Calculated properties

rev-vdW-DF2 gives an adlayer of Me-amd on Si-terminated MnP-type RhSi(011) (axes b < a < c) (1.58 nm² cell, Me-amd: N,N'-dimethylacetamidinate) a work function (2.5 per nm²) of 2.70 eV, a mean Bader charge per adsorbate (2.5 per nm²) of -0.71 e, a work function (3.2 per nm²) of 2.25 eV, a mean Bader charge per adsorbate (3.2 per nm²) of -0.85 e, a work function (3.8 per nm²) of 3.17 eV and a mean Bader charge per adsorbate (3.8 per nm²) of -0.80 e.

rev-vdW-DF2 predicts that the (CH₃)₃CN adlayer on the N-terminated ε-TaN(101̄1) surface (simulation cell of 1.96 nm² in the surface plane) has a work function (0.5 per nm²) of 4.00 eV, a mean Bader charge per adsorbate (0.5 per nm²) of -1.02 e, a work function (1.0 per nm²) of 3.78 eV, a mean Bader charge per adsorbate (1.0 per nm²) of -0.98 e, a work function (1.5 per nm²) of 3.65 eV and a mean Bader charge per adsorbate (1.5 per nm²) of -0.99 e.

r2SCAN+rVV10 gives Al(110) + 1.1 Br/nm² (adsorbed on the bare surface) (lateral cell area of 0.90 nm²) (remark: this method missed its lab check on level shifts) a work function of 4.69 eV and a change in work function from the unmodified surface of 0.51 eV.

r2SCAN+rVV10 predicts that single Re atom on suspended graphene with one C vacancy and N substituted at all 3 rim sites (as adsorbed, periodic sheet model with 71 atoms) has a work function (on the atom's side) of 3.44 eV.

rev-vdW-DF2 gives an adlayer of atomic Cl on Mo/N-terminated β-Mo2N(001) (1.08 nm² cell) a work function (10.2 per nm²) of 6.05 eV, a mean Bader charge per adsorbate (10.2 per nm²) of -0.43 e, a work function (11.1 per nm²) of 5.92 eV and a mean Bader charge per adsorbate (11.1 per nm²) of -0.40 e.

rev-vdW-DF2 predicts that atomic Zn adlayer on Ru(0001) (simulation cell of 1.02 nm² in the surface plane) (remark: lies above a mixture of thinner and denser layers in rev-vdW-DF2) has a work function (3.9 per nm²) of 4.46 eV, a mean Bader charge per adsorbate (3.9 per nm²) of 0.14 e, a work function (5.9 per nm²) of 4.35 eV, a mean Bader charge per adsorbate (5.9 per nm²) of 0.13 e, a work function (7.9 per nm²) of 4.54 eV and a mean Bader charge per adsorbate (7.9 per nm²) of 0.11 e.

r2SCAN+rVV10 predicts that a full inhibitor layer of butylphosphonic acid (bound by BuPO3H2 → PC4H10O3* + H*) on bare TiSi₂(001) in the C54 phase (1.57 nm² supercell, coverage of 3.8 molecules/nm²) (remark: sensitive to the site; some protons have moved; the slab has a lower form) has a work function of 3.43 eV.

rev-vdW-DF2 predicts that an adsorbate layer of N(CH₃)₂ on Mo₃Si(110) with Si termination (simulation cell of 1.35 nm² in the surface plane) has a work function (5.2 per nm²) of 3.42 eV, a mean Bader charge per adsorbate (5.2 per nm²) of -0.73 e, a work function (5.9 per nm²) of 3.57 eV and a mean Bader charge per adsorbate (5.9 per nm²) of -0.73 e.

r2SCAN+rVV10 predicts that one V atom on free-standing graphene with a divacancy rebuilt as three pentagons and three heptagons (where it lands, in a periodic sheet of 70 atoms) has a work function (on the atom's side) of 3.73 eV.

RPBE on rescaled r2SCAN geometries predicts that a free-standing 0.42 nm thick (0001) film of hexagonal VSi₂ in P6₂22 (2-atomic-layer-thick film) (remark: this method missed its lab check on elements' work functions) has a work function of 4.19 eV.

rev-vdW-DF2 gives W(110) slab with a C₆H₆ adsorbate layer (simulation cell of 1.78 nm² in the surface plane) (remark: at best metastable in rev-vdW-DF2; a forced packing, past saturation) a work function (3.4 per nm²) of 3.47 eV and a mean Bader charge per adsorbate (3.4 per nm²) of -0.96 e.

r2SCAN+rVV10 gives pseudomorphic Nb on bare cubic TaN(100) (3 monolayers) (remark: includes a change of the substrate itself; a soft, vacancy-free slab, unlike the real crystal; the slab's layers can slide, which moves energies by 0.2 eV) a work function of 4.05 eV, a shortest distance from the first layer to substrate N of 2.27 Å, a Bader charge per atom of the first layer of 0.34 e, a magnitude of the top layer's Hirshfeld spin moment per atom of 0.00 μB and a top layer's d-band centre relative to the Fermi level of 0.67 eV.

rev-vdW-DF2 gives surface-bound OH on the mixed Ru/Si-terminated (110) plane of RuSi with the CsCl crystal structure (simulation cell of 0.97 nm² in the surface plane) (remark: at best metastable in rev-vdW-DF2; lies above a mixture of thinner and denser layers in rev-vdW-DF2) a work function (12.3 per nm²) of 4.57 eV and a mean Bader charge per adsorbate (12.3 per nm²) of -0.73 e.

rev-vdW-DF2 gives Mo(111) slab with a HCOO adsorbate layer (simulation cell of 1.2 nm² in the surface plane) (remark: the surface itself rearranges; a forced packing, past saturation) a work function (12.5 per nm²) of 6.20 eV and a mean Bader charge per adsorbate (12.5 per nm²) of -0.82 e.

r2SCAN+rVV10 predicts that one Sn atom on free-standing graphene with a Stone-Wales defect (where it lands, in a periodic sheet of 72 atoms) has a work function (on the atom's side) of 3.96 eV.

r2SCAN+rVV10 gives epitaxial Cu strained to the in-plane lattice of Ir(100) (film thickness 1 ML) a work function of 4.36 eV, a shortest distance from the first layer to substrate Ir of 2.58 Å, a Bader charge per atom of the first layer of 0.16 e, a magnitude of the top layer's Hirshfeld spin moment per atom of 0.00 μB and a top layer's d-band centre relative to the Fermi level of -2.32 eV.